Calculated properties

ZrBeB [P-6m2]; r2SCAN+rVV10; net magnetic moment 0.00 μB per atom
BiZnAsBr<sub>2</sub> [Pm]; HSE06; calculated least direct gap 1.31 eV